Simulation summary

formula & symmetry & case & functional & remark & result \\
\hline
MoN & Pnma & Zr migration by the vacancy mechanism, on Mo's site, paired with a vacancy of Mo, axes b < c < a & PBEsol on r²SCAN geometries & not checked against measurements; the perfect host can distort, which makes this less sure; a structure wasn't relaxed in its final electronic state; activation energies built on it missed their lab check & energy barrier for migration parallel to [010] 3.49 eV; upper estimate of the hopping barrier for two-dimensional migration within the (100) plane 3.54 eV; upper limit on the migration energy for diffusion in all three dimensions 3.54 eV; highest transition-state energy among the impurity hops, referenced to the ground-state impurity–vacancy complex 2.63 eV \\
bulk CdTe (F-43m) in which 3.12% of the tellurium sites are occupied by chlorine (impurity density 4.5×10²⁰ cm⁻³) & - & periodic impurity array (q = 0), undoped r2SCAN+rVV10 latt. params., w/o SOC & TASK on r²SCAN geometries & not checked against measurements & electron–dopant coupling strength (RMS matrix element × cell volume, Δk = 0.48 Å⁻¹, 1.21 eV from the CB edge) 56 eV Å³ \\
C substituting for O, with H added, near the a-Al$_2$O$_3$/a-InGaZnO$_4$ interface & - & in the amorphous InGaZnO$_4$, 1.2 Å away from interface 1 & DFT (r2SCAN) & one site in one model; one charge is only metastable; the glass itself may hold the carrier; the passivant doesn't stay bonded at the defect; includes a wider rearrangement of the stack; an unsure charge correction; its depth differs with its charge; the same calculation in HSE06 missed its lab check & E$_t$ − E$_v$ (+7/+6), a-InGaZnO$_4$ 2.35 eV; E$_t$ − E$_v$ (+6/+5), a-InGaZnO$_4$ -0.04 eV \\
α-cristobalite SiO$_2$(101) surface with 4.9 single silanol groups/nm² & - & reaction O-InMe2* + H → O-InMe* + CH4 (ligand's removal by a hydrogen atom; following O-H* + InMe3 → O-InMe2* + CH4; the grafted In is bonded to one O and one OH of the surface), cell area 1.63 nm² & HSE06-D3(BJ)//r²SCAN+rVV10 & not checked against measurements; a lower path may exist & ΔE$_{TS}$ (vs. separated reactants) -0.15 eV; ΔE‡_rev (adsorbed products → TS) 1.81 eV; maximum rise in energy from any state to a later one on the full reaction and desorption profile 0.18 eV \\
restructured, hydroxylated tetragonal-phase SrTiO$_3$(001) slab, SrO-terminated, with OH bridging pairs of Sr and lattice OH, with 5.0 HF per square nanometre adsorbed & - & removal of one surface atom as SrF2(g), 1.21 nm² supercell & rev-vdW-DF2//r²SCAN+rVV10 & not checked against measurements; a rebuilt layer, which a real surface needn't reach; an upper bound & removal energy at the easiest site found, with any ligands taken from the surface 4.15 eV \\
non-crystalline In–Ga–Zn oxide with [In]:[Ga]:[Zn] = 5:1:3 & - & nearest metal to an H on metal at an O vacancy holding one H (charge +1) & r²SCAN ΔSCF & not checked against measurements; a learned potential made the glass; some sites aren't minima in HSE06; some sites include a lasting rearrangement of the glass & In 3d binding energy shift scatter (1σ, 7 sites where the selected atom is In) 0.27 eV \\
H-terminated Si$_{0.5}$Ge$_{0.5}$(100)-(2×1) with one H per dimer atom & - & etch step (*Ge)2(*SiH)Ge• + Br2(g) → (*Ge)2(*SiH)GeBr + Br(g) (the dangling bond taking Br from Br2), cell area 1.22 nm² & r²SCAN+rVV10 & its k-points omit Γ, so the gap may be too wide; one random arrangement of the alloy & highest occupied level of the slab relative to the vacuum level before reaction -4.99 eV; slab conduction band minimum (CBM) including surface states, relative to vacuum, before reaction -4.10 eV \\
bulk InAs (F-43m) in which 3.12% of the indium sites are occupied by mercury (impurity density 5.6×10²⁰ cm⁻³) & - & periodic impurity array (q = 0), undoped r2SCAN+rVV10 latt. params., w/o SOC & DFT (r2SCAN) & not checked against measurements & dopant scattering strength for holes 0.24 eV from the band edge at scattering vector 0.52 Å⁻¹, as rms matrix element times cell volume 76 eV Å³ \\
outward diffusion of N at the Mo(111) surface & - & the most weakly bound atom of an adsorbed layer of 9.7 N atoms/nm² (5 per cell), with the others left on the surface, from its most stable site up to 2.15 Å deep to that on the surface & BEEF-vdW + harmonic transition-state theory on rescaled rev-vdW-DF2 geometries and vibrations & not checked against measurements; the layer reconstructs the surface, and other reconstructions may be lower; metastable, as a structure with one of the layer's atoms under the surface lies lower; a whole plane shifted sideways, so it may depend on the slab's size; rough, as the saddle is mainly a motion of other atoms; the saddle leads to a state with another adatom moved & common logarithm of the first-order rate constant (s⁻¹) at 200 °C 1.1; common logarithm of the first-order rate constant (s⁻¹) at 300 °C 3.2; common logarithm of the first-order rate constant (s⁻¹) at 400 °C 4.7 \\
initially bare Al(110), then modified (added F: 26.7 per nm²) & - & recoil ejection of F from the surface, kick along the outward normal to the F atom, which has 2 F-Al bonds to the surface and is outermost, 0.90 nm² cell at 0 K & r²SCAN+rVV10 on r²SCAN geometries & the same calculation in r2SCAN missed its lab check on differences between elements' cohesive energies & frozen-geometry removal energy E$_{rem}$ of neutral F 7.96 eV \\
amorphous HfO2 with 6.7 OH per nm² & - & surface Hf atom (bonded to 5 O, and to O of the adsorbate; 2.9 Å below the adsorbate-free surface's top heavy atom) beside intact adsorbed Ti(OMe)4, coverage 0.84 per nm² & r²SCAN ΔSCF on r²SCAN+rVV10 geometries & its lab check passed, but had no case like this; one small patch, and a learned potential made the glass; its calibration, in a metal, may not carry over; a bond of the surface opens; less sure for a transition metal in a compound & Hf 4f7/2 BE (vs. E$_{vac}$ of the adsorbate-free surface, one-point calibration to experiment) 20.82 eV \\
quartz-type germanium oxide & - & Pt$_{\mathrm{i}}$ migration, path: the lowest for long-range travel along one line, charge 0 & DFT (PBEsol) & a rival form or path lies close; not checked against measurements & pressure derivative of the migration barrier, dE_m/dP 5.4 Å3; ∂E$_m$/∂ε$_{biax}$ in the (001) plane, tensile strain positive -38 meV/%; lowest (signed) strain coefficient of the migration energy among orientations, under uniaxial tension along [100] -28 meV/%; highest change in migration barrier per unit tensile strain over all orientations, uniaxial stress along [100] -1 meV/% \\